Calculated properties

ZB GaAs by G0W0 from r2SCAN (with r2SCAN's spin-orbit coupling added) => calculated minimum direct band gap (G0W0+SOC) 1.47 eV, calculated minimum direct gap minus fundamental gap from G0W0 with spin-orbit coupling 0.00 eV